Calculated properties

r2SCAN+D3(BJ) gives C₁₀H₂₄Cu₂N₄O₈ (P1̄) (remark: not the ground state; without LO-TO splitting) a highest-frequency Γ mode without LO–TO splitting of 3177 cm^-1.